First-principles data

ThAsSe (#129) by r2SCAN meta-GGA → share of sunlight that a flat surface absorbs 53 %, transmittance of daylight through a film 200 nm thick 2 %, reflectance at 633 nm 27 %, plasmonic quality −ε1/ε2 at 633 nm 0.00, contrast of the reflectance between polarisations at 633 nm 10 points
BiThTe (P4/nmm) by r2SCAN+rVV10 → share of sunlight that a flat surface absorbs 52 %, plasmonic quality −ε1/ε2 at 633 nm 0.00, reflectance at 633 nm 35 %
Heusler YPd2Pb (#225) by r2SCAN meta-GGA → share of sunlight that a flat surface absorbs 41 %, plasmonic quality −ε1/ε2 at 633 nm 0.86, reflectance at 633 nm 66 %, transmittance of daylight through a film 10 nm thick 48 %, contrast of the reflectance between polarisations at 633 nm 0 points, ratio of the second-greatest to the greatest of the three principal plasma energies 1
ordered Na0.5Li2.5Sn (#160) by r2SCAN meta-GGA → share of sunlight that a flat surface absorbs 51 %, plasmonic quality −ε1/ε2 at 633 nm 0.00, reflectance at 633 nm 33 %, contrast of the reflectance between polarisations at 633 nm 31 points, ratio of the second-greatest to the greatest of the three principal plasma energies 0.80
YMgSn (#139) by r2SCAN meta-GGA → share of sunlight that a flat surface absorbs 51 %, plasmonic quality −ε1/ε2 at 555 nm 0.00, reflectance at 555 nm 47 %, transmittance of daylight through a film 10 nm thick 28 %, contrast of the reflectance between polarisations at 555 nm 1 points, ratio of the second-greatest to the greatest of the three principal plasma energies 1
SrZn2Al2 (#139) by r2SCAN meta-GGA → share of sunlight that a flat surface absorbs 38 %, plasmonic quality −ε1/ε2 at 300 nm 0.90, reflectance at 300 nm 66 %, transmittance of daylight through a film 10 nm thick 21 %, contrast of the reflectance between polarisations at 300 nm 10 points, ratio of the second-greatest to the greatest of the three principal plasma energies 1
AgAlGe (#40) by r2SCAN meta-GGA → share of sunlight that a flat surface absorbs 19 %, plasmonic quality −ε1/ε2 at 633 nm 0.97, reflectance at 633 nm 81 %, transmittance of daylight through a film 10 nm thick 10 %, contrast of the reflectance between polarisations at 633 nm 6 points, mean ε2 of the transitions between bands from 800 to 2500 nm 90.8
CuBe2 (#227) by r2SCAN meta-GGA → share of sunlight that a flat surface absorbs 41 %, plasmonic quality −ε1/ε2 at 800 nm 0.45, reflectance at 800 nm 62 %, transmittance of daylight through a film 10 nm thick 36 %
RaCdBiP (#129) by r2SCAN+rVV10 → share of sunlight that a flat surface absorbs 53 %, plasmonic quality −ε1/ε2 at 633 nm 0.00, reflectance at 633 nm 29 %
HfZrSiBr2 (P3m1) by r2SCAN+rVV10 → share of sunlight that a flat surface absorbs 57 %, plasmonic quality −ε1/ε2 at 633 nm 0.00, reflectance at 633 nm 24 %
PrPdSi3 (#107) by r2SCAN meta-GGA → share of sunlight that a flat surface absorbs 39 %, plasmonic quality −ε1/ε2 at 300 nm 0.50, reflectance at 300 nm 58 %, transmittance of daylight through a film 10 nm thick 19 %, contrast of the reflectance between polarisations at 300 nm 3 points, ratio of the second-greatest to the greatest of the three principal plasma energies 1
Li6Co7Al16 (#225) by r2SCAN meta-GGA → share of sunlight that a flat surface absorbs 46 %, plasmonic quality −ε1/ε2 at 633 nm 0.00, reflectance at 633 nm 40 %, transmittance of daylight through a film 10 nm thick 40 %, contrast of the reflectance between polarisations at 633 nm 0 points, ratio of the second-greatest to the greatest of the three principal plasma energies 1
BiSnTe (#156) by r2SCAN+rVV10 → share of sunlight that a flat surface absorbs 10 %, plasmonic quality −ε1/ε2 at 633 nm 4.31, reflectance at 633 nm 92 %, transmittance of daylight through a film 10 nm thick 28 %, contrast of the reflectance between polarisations at 633 nm 1 points
thallium antimonide (#221) by r2SCAN+rVV10 → share of sunlight that a flat surface absorbs 20 %, plasmonic quality −ε1/ε2 at 633 nm 1.16, reflectance at 633 nm 73 %, transmittance of daylight through a film 10 nm thick 26 %, contrast of the reflectance between polarisations at 633 nm 0 points
ZnAl (#194) by r2SCAN meta-GGA → share of sunlight that a flat surface absorbs 15 %, plasmonic quality −ε1/ε2 at 633 nm 1.41, reflectance at 633 nm 86 %, transmittance of daylight through a film 10 nm thick 7 %, contrast of the reflectance between polarisations at 633 nm 2 points, ratio of the second-greatest to the greatest of the three principal plasma energies 0.89
MgHgIn (#51) by r2SCAN meta-GGA → share of sunlight that a flat surface absorbs 13 %, plasmonic quality −ε1/ε2 at 250 nm 3.26, reflectance at 250 nm 80 %, transmittance of daylight through a film 10 nm thick 22 %, contrast of the reflectance between polarisations at 250 nm 6 points
ordered Zr0.5Ti0.5N (#166) by r2SCAN meta-GGA → share of sunlight that a flat surface absorbs 20 %, plasmonic quality −ε1/ε2 at 633 nm 3.84, reflectance at 633 nm 87 %, transmittance of daylight through a film 10 nm thick 67 %, contrast of the reflectance between polarisations at 633 nm 2 points, ratio of the second-greatest to the greatest of the three principal plasma energies 0.97
SrRhSn2 (#63) by r2SCAN meta-GGA → share of sunlight that a flat surface absorbs 47 %, plasmonic quality −ε1/ε2 at 532 nm 0.00, reflectance at 532 nm 40 %, transmittance of daylight through a film 10 nm thick 40 %, contrast of the reflectance between polarisations at 532 nm 1 points
MgCuGa (#74) by r2SCAN meta-GGA → share of sunlight that a flat surface absorbs 26 %, plasmonic quality −ε1/ε2 at 532 nm 0.93, reflectance at 532 nm 73 %, transmittance of daylight through a film 10 nm thick 16 %
Ca2In (#62) by r2SCAN meta-GGA → share of sunlight that a flat surface absorbs 42 %, plasmonic quality −ε1/ε2 at 350 nm 0.27, reflectance at 350 nm 40 %, transmittance of daylight through a film 10 nm thick 32 %, contrast of the reflectance between polarisations at 350 nm 7 points, ratio of the second-greatest to the greatest of the three principal plasma energies 0.91
Mg4Pt3Sb4 (#215) by r2SCAN meta-GGA → share of sunlight that a flat surface absorbs 43 %, plasmonic quality −ε1/ε2 at 633 nm 0.56, reflectance at 633 nm 44 %, transmittance of daylight through a film 10 nm thick 66 %
ScGa2Al3 (P4/mmm) by r2SCAN meta-GGA → share of sunlight that a flat surface absorbs 26 %, plasmonic quality −ε1/ε2 at 633 nm 0.38, reflectance at 633 nm 70 %, transmittance of daylight through a film 10 nm thick 10 %, contrast of the reflectance between polarisations at 633 nm 4 points, ratio of the second-greatest to the greatest of the three principal plasma energies 1
CoSeI (#59) by r2SCAN+rVV10 → share of sunlight that a flat surface absorbs 60 %, plasmonic quality −ε1/ε2 at 633 nm 0.00, reflectance at 633 nm 41 %, transmittance of daylight through a film 10 nm thick 38 %, contrast of the reflectance between polarisations at 633 nm 7 points
Mg2CdZn3 (#194) by r2SCAN meta-GGA → share of sunlight that a flat surface absorbs 22 %, plasmonic quality −ε1/ε2 at 300 nm 2.84, reflectance at 300 nm 82 %, transmittance of daylight through a film 10 nm thick 11 %, contrast of the reflectance between polarisations at 300 nm 2 points
Ca2Pd2In (#15) by r2SCAN meta-GGA → share of sunlight that a flat surface absorbs 36 %, plasmonic quality −ε1/ε2 at 633 nm 0.66, reflectance at 633 nm 65 %, transmittance of daylight through a film 10 nm thick 38 %
CaMgP2 (R-3m) by r2SCAN meta-GGA → share of sunlight that a flat surface absorbs 43 %, plasmonic quality −ε1/ε2 at 532 nm 0.03, reflectance at 532 nm 37 %, transmittance of daylight through a film 10 nm thick 71 %, contrast of the reflectance between polarisations at 532 nm 65 points
BaIrSi (#198) by r2SCAN meta-GGA → share of sunlight that a flat surface absorbs 54 %, plasmonic quality −ε1/ε2 at 633 nm 0.00, reflectance at 633 nm 45 %, transmittance of daylight through a film 10 nm thick 25 %, contrast of the reflectance between polarisations at 633 nm 0 points, ratio of the second-greatest to the greatest of the three principal plasma energies 1
Sr2MgZn3 (P-6m2) by r2SCAN meta-GGA → share of sunlight that a flat surface absorbs 28 %, plasmonic quality −ε1/ε2 at 555 nm 1.22, reflectance at 555 nm 68 %, transmittance of daylight through a film 10 nm thick 51 %, contrast of the reflectance between polarisations at 555 nm 41 points, ratio of the second-greatest to the greatest of the three principal plasma energies 1
NaZnBi (#129) by r2SCAN+rVV10 → share of sunlight that a flat surface absorbs 57 %, plasmonic quality −ε1/ε2 at 250 nm 0.74, ratio of the second-greatest to the greatest of the three principal plasma energies 1
SrIn4 (I4/mmm) by r2SCAN meta-GGA → share of sunlight that a flat surface absorbs 36 %, plasmonic quality −ε1/ε2 at 300 nm 1.38, reflectance at 300 nm 70 %, transmittance of daylight through a film 10 nm thick 14 %, contrast of the reflectance between polarisations at 300 nm 2 points, ratio of the second-greatest to the greatest of the three principal plasma energies 1
MgNiSn (#216) by r2SCAN meta-GGA → share of sunlight that a flat surface absorbs 31 %, plasmonic quality −ε1/ε2 at 633 nm 0.77, reflectance at 633 nm 61 %, transmittance of daylight through a film 10 nm thick 44 %, contrast of the reflectance between polarisations at 633 nm 0 points, ratio of the second-greatest to the greatest of the three principal plasma energies 1
ScRu3C (#221) by r2SCAN meta-GGA → share of sunlight that a flat surface absorbs 49 %, plasmonic quality −ε1/ε2 at 633 nm 0.00, reflectance at 633 nm 45 %, transmittance of daylight through a film 10 nm thick 20 %, contrast of the reflectance between polarisations at 633 nm 0 points, mean ε2 of the transitions between bands from 800 to 2500 nm 20.9